{"formula": "BiSbAs2O10", "sg": "P-1", "case": "+2% biaxial strain in the (100) plane, other dimensions held", "xc": "MACE-MPA-0 (machine-learned potential)", "E_strained − E_unstrained [meV atom⁻¹]": 5.049, "average in-plane stress (σxx + σyy)/2 (tensile > 0) [GPa]": 2.619}
{"formula": "β-tin nitride", "sg": "P6_3/m, hexagonal", "case": "initial space group P63/m", "xc": "r²SCAN+D3(BJ)+SOC", "average volume per atom [Å3/atom]": 16.5}
{"formula": "Sr2Hf2O5Te", "sg": "I422", "xc": "HSE06@PBE", "computed energy gap [eV]": 2.92}
{"formula": "Bi2AlFeO6", "sg": "R3", "xc": "DFT (PBE)", "highest spin magnetic moment among all atomic sites [μ_B]": 3.957}
{"formula": "WGeSi2O8", "sg": "P3m1, trigonal", "xc": "revTPSS", "harmonic mean of the directional hole effective masses [m0]": 2.208}
{"formula": "magnesium metagermanate (MgGeO3)", "sg": "R32, rhombohedral", "case": "same cell size and shape as MgSnO3", "xc": "DFT (PBEsol)", "lowest ω_opt(Γ) (< 0 if imaginary) [cm-1]": 132.5}
{"formula": "MnZnOS", "sg": "P3m1", "case": "-2.25% uniaxial strain along [0001]", "xc": "DFT (PBE)", "average lateral strain [%]": 0.638}
{"formula": "NbMo2ReS8", "sg": "P-6m2, hexagonal", "case": "(0001)-plane biaxial strain: -0.5%", "xc": "PBE+D3(BJ)", "ε⊥ (normal to the (0001) plane) [%]": 0.157}